Computed values

crystal  space group  system  method  remark  result
wurtzite beryllium oxide  -  substitutional Ca on the Be site  DFT-HSE06  the carriers may be the host's own; the host's gap may be too narrow  (+/0) CTL above the VBM 0.21 eV; (+/0) CTL below the CBM 9.36 eV; (0/2-) CTL above the VBM 8.88 eV; (0/2-) CTL below the CBM 0.68 eV
amorphous In-Zn oxide (In:Zn = 2:1)  -  O atom (bonded to 4 In; 2.66 Å from the defect) at an O vacancy holding one H (charge +1; as H on metal; the missing O was bonded to 3 In; nearest metals In at 2.1 Å, In at 2.2 Å, In at 2.5 Å, Zn at 3.1 Å and Zn at 3.1 Å)  LAK on r2SCAN geometries  such values missed their lab check; a learned potential made the glass  oxygen-17 quadrupolar coupling C_Q 1.22 MHz
Ge(110), with one H on each top Ge atom  -  etch step (*Ge)(*GeH)2GeCl + Cl(g) → (*GeH)2GeCl2 + *Ge• (Cl• breaking the Ge-Ge back bond), 1.36 nm² cell  HSE06-D3(BJ)//r2SCAN+rVV10  not checked against measurements; without the halogen atom's spin-orbit coupling  energy of the product relative to the separated reactants -1.57 eV
2L AlS with GaSe-type layers in antiparallel orientation and AbbA BaaB registry  -  anion positions in capital letters, lowest atomic plane first  r2SCAN+rVV10  -  van der Waals gap (distance between facing atomic planes) 3.275 Å; rigid-layer shear (C) mode frequency 19.3 1/cm; rigid-layer breathing mode frequency 39.4 1/cm
CH4 adsorption on the pristine 2×1 diamond(100) surface with symmetric dimers  -  0.99 intact molecules per nm²  r2SCAN+rVV10  a lower magnetic state wasn't used  d_min(C_ads···C_surf), nonbonded 3.36 Å; largest change in carbon-hydrogen bond length on adsorption 0.002 Å
m-hafnium oxide  -  substitutional Ta on the Hf site paired with substitutional La on the Hf site, charge -1, spin 1/2, about C1 symmetry, nucleus: La with 7 O at 2.25 to 2.45 Å, part of the defect, 3.35 Å from the atom with the most spin  r2SCAN on HSE06 geometries  hardly checked against measurements for such a metal; the isotropic part lacks core polarization  ¹³⁹La Fermi contact hyperfine coupling -1.09 MHz; lanthanum-139 axial hyperfine parameter b (with A∥ = a + 2b) 0.45 MHz
4H-silicon carbide  P63mc  Si on the C site paired with substitutional Sc on the Si site, 4H polytype, charge 0, spin 1/2, on the quasi-cubic site of C and the quasi-cubic site of Si, about C3v symmetry, nucleus: Sc with 4 C at 2.07 to 2.28 Å and 4 Si at 2.53 to 2.63 Å, part of the defect, 2.53 Å from the atom with the most spin  DFT-HSE06  not checked against measurements  CQ(⁴⁵Sc) -29.2 MHz; ηQ 0.00
polar Pca2_1 Hf0.5Zr0.5O2(001) slab between two RuAl(110) electrodes held at the same potential  -  8 cation planes thick, ordered alloy, CsCl-type RuAl strained to fit the film, abrupt single-domain model, polarization counted from cubic fluorite, with 1/2 O added and 1/2 H added for each outermost cation at its top interface, polarized away from the top interface  HSE06 band edges on the r2SCAN+rVV10 line-up  this method missed its lab check  Schottky barrier for electrons ΦBn (P away from the contact) 2.04 eV; Φn (P pointing toward the interface) 2.13 eV; hole SBH at the interface on the tail side of the polarization vector 3.73 eV; Schottky barrier for holes ΦBp (P toward the contact) 3.64 eV
Si(100)-(2×1), with one Cl on each dimer atom  -  one impact of a neutral 50 eV Kr atom, incident along the normal, on a line that passes 1.91 Å from Si 1.2 Å below the top and 0.14 Å from Si 2.5 Å below the top, slab at 0 K, depths below the host's highest atom, negative above it  r2SCAN molecular dynamics  the slab is thin for this impact; one trajectory, not a mean  projectile depth after 1.2 fs -4.71 Å; projectile depth after 7.3 fs -4.06 Å; projectile depth after 13.3 fs -3.41 Å; projectile depth after 19.4 fs -2.76 Å; projectile depth after 25.6 fs -2.11 Å; projectile depth after 31.8 fs -1.46 Å
AlMe2(OiPr) adsorbed on bare TiN(111), ending in Ti  -  coverage 1.08 per nm², intact  r2SCAN+rVV10  this method missed its lab check; the program warned about an electronic state; the slab's magnetism is unchecked; the slab's magnetism is probably much exaggerated; counts from the monomer, though the vapour can be largely dimers; at best metastable, as a reacted form is lower in r2SCAN+rVV10  adsorption energy, defined as E(adsorbate/surface) − E(surface) − E(free adsorbate) -2.96 eV
Zn/Si co-substituted wurtzite Al0.67Sc0.33N with cation-site fractions of 8.33% Zn and 8.33% Si  -  stress-free, one Al24Sc16Si4Zn4N48 SQS, homogeneous ferroelectric reversal along the path through the layered-hexagonal nonpolar reference  HSE06 on r2SCAN+rVV10 geometries  -  theoretical Eg (at the transition state) 2.69 eV
wurtzite aluminum nitride  -  substitutional Zn on the Al site paired with substitutional Ti on the Al site, lowest formation energy configuration for each q  DFT-r2SCAN  not checked against measurements  (+/0) CTL above the VBM 0.08 eV; rate of change with pressure of ET − EV for the (+1/0) level 0 meV/GPa; pressure coefficient of the (+1/0) transition level relative to the conduction band, as depth below the CBM 42 meV/GPa
an N dangling bond (backed by two Si) with added F near the interface of Si3N4 on the polar faces of Al0.25Ga0.75N  -  4.6 Å into the amorphous Si3N4 from interface 2, the N face, (000-1), of Al0.25Ga0.75N against Si3N4  HISS  one site in one model; a lower structure may be missing; the passivant doesn't stay bonded at the defect; the defect moves or rebonds away from this site; a nearby site is lower; a lower state of another sort isn't counted; the same calculation in HSE06 missed its lab check  defect transition level (0/-1) above EV of Al0.25Ga0.75N 2.29 eV
gas-phase reaction SiH3Ph → SiH2 + C6H6  -  -  transition-state theory on ωB97M(2)//PBE0-D3(BJ)  not checked against measurements  lg(k∞/s⁻¹) at T = 200 °C -18.4; lg(k∞/s⁻¹) at T = 300 °C -12.9; lg(k∞/s⁻¹) at T = 400 °C -8.9
(0001)-oriented WZ GaN between two shorted LaNiO3(001) electrodes terminated by NiO2 planes  -  8 cation planes thick, cubic perovskite LaNiO3 strained to fit the film, single domain, at the interface that the polarization points away from  r2SCAN+rVV10  not checked against measurements; an electrode reconstructed; an interface reacted  areal density of contacts between nitrogen in the film and lanthanum in the electrode 9.1 per nm²; minimum distance between N in the film and La in the electrode 2.63 Å; average N(film)–La(electrode) contact distance 2.90 Å; areal density of contacts between gallium in the film and nickel in the electrode 4.6 per nm²; minimum distance between Ga in the film and Ni in the electrode 2.87 Å; average Ga(film)–Ni(electrode) contact distance 2.87 Å
amorphous In-Ga mixed oxide with a molar In-to-Ga ratio of 1:2  -  O atom (of a hydroxyl; neighbours Ga at 1.87 Å (which has 4 O), Ga at 1.88 Å (4 O); H at 1.089 Å; 1.09 Å from the defect) at interstitial H (charge -1; as a hydroxyl; nearest metals Ga at 2.4 Å, Ga at 2.4 Å, Ga at 2.5 Å, Ga at 2.7 Å and In at 2.9 Å)  HSE06 ΔSCF on r2SCAN geometries  a learned potential made the glass; metals trap two of the electrons, and in HSE06 such forms are almost never as stable as charge +1; includes a lasting rearrangement of the glass; without the cell's charged background, about 0.2 eV higher per unit of positive charge  O 1s XPS binding energy shift vs. the mean over O atoms in the defect-free film 1.51 eV